With PBE0, we obtain for a $\mathrm{Fe_{Ru}}$ center in La$_5$Ru$_3$Al$_2$ (I2$_1$3, No. 199) (on 1 of 12 sublattice sites) (remark: doubtful) a theoretical width of the largest electronic gap close to E$_F$ of 0.570 eV and a theoretical energy of the lowest unoccupied state relative to the highest occupied state of 0.570 eV.

With DFT (LDA), we obtain for the (110) facet of Ag$_2$SnTe$_3$ (Cmc2$_1$, No. 36) (13.5 Å thick layer) an ionization potential (IP) of 5.09 eV.

Calculations on the (100) facet of FeSO$_4$ (Pmn2$_1$, No. 31) (8.9 Å thick layer) with HISS (remark: not the ground state; doubtful: the result may have an error that comes from the set-up or the analysis) yield a max. atomic spin moment m$_s$ of 3.604 μ_B.

With DFT-HSE06, we obtain for Ba$_3$EuH$_4$Cl$_4$ (I4mm, No. 107) an E$_f$ of -1.71 eV per atom.

With PBEsol+DMFT, we obtain for La2VPt3Si4 (P-4m2) a largest paramagnetic-state d-shell local moment at long times of 1.542 μ_B and a highest instantaneous on-site magnetic moment of the d electrons of 2.406 μ_B.

With r²SCAN+SOC, we obtain for the (100) facet of HfTi$_2$Al$_2$ (P4/mbm, No. 127) (3.7 Å thick layer) a work function of 4.10 eV.

With DFT-r2SCAN, we obtain for Al$_6$As$_5$Se (C2/m, No. 12) an E$_f$ of -0.36 eV per atom.

Calculations on a $\mathrm{Ta_{W}}$ center (next to 2 Mo, 1 Nb and 5 W) in NbW$_4$Mo (C2/m, No. 12) (on 1 of 24 sublattice sites) with SOGGA (remark: doubtful) yield a N(E) within ~0.4 eV of E$_F$ of 0.452 states/eV per atom.